{"formula": "otherwise Cl-covered Si(001)-2×1", "case": "reaction SiH3Cl(g) → SiH3* + Cl* (dissociative adsorption) at the two atoms of one dimer (bare Si and bare Si), 2.36 nm² cell", "xc": "transition-state theory on rev-vdW-DF2//r2SCAN+rVV10", "remark": "r2SCAN+rVV10 missed its lab check on barriers", "log10 of the rate of crossing the barrier in s⁻¹ (from the gas at 1 Torr, per free site, 600 °C)": 4.2, "log10 of the rate of crossing the barrier in s⁻¹ (from the gas at 1 Torr, per free site, 800 °C)": 3.8, "log10 of the rate of crossing the barrier in s⁻¹ (from the gas at 1 Torr, per free site, 1000 °C)": 3.6, "log10 of the rate constant of crossing the barrier in s⁻¹ (from the adsorbed state, 400 °C)": 10.6, "log10 of the rate constant of crossing the barrier in s⁻¹ (from the adsorbed state, 600 °C)": 10.9, "log10 of the rate constant of crossing the barrier in s⁻¹ (from the adsorbed state, 800 °C)": 11.2}
{"formula": "bare α-quartz SiO2(0001), closed by siloxane bridges", "case": "reaction HfCl4 → HfCl3* + Cl* (dissociative adsorption), 1.44 nm² cell", "xc": "transition-state theory on r2SCAN+rVV10", "remark": "this method missed its lab check on barriers; a lower path may exist; may be largely strain; the saddle may be that of another motion", "log10 of the rate of crossing the barrier in s⁻¹ (from the gas at 1 Torr, per free site, 100 °C)": -49.4, "log10 of the rate of crossing the barrier in s⁻¹ (from the gas at 1 Torr, per free site, 200 °C)": -38.8, "log10 of the rate of crossing the barrier in s⁻¹ (from the gas at 1 Torr, per free site, 300 °C)": -31.9, "log10 of the rate of crossing the barrier in s⁻¹ (from the gas at 1 Torr, per free site, 400 °C)": -27.1, "log10 of the rate constant of crossing the barrier in s⁻¹ (from the adsorbed state, 100 °C)": -42.4, "log10 of the rate constant of crossing the barrier in s⁻¹ (from the adsorbed state, 200 °C)": -31.0}